Compound  Symmetry  Case  observed  Method  Calculated direct band gap [eV]
2H-carborundum  P63mc, no. 186  [0001] axis strained uniaxially by -3%  unstrained SiC (3C, F-43m): smallest direct gap = 6.0 eV (298 K)  DFT-HSE06  4.887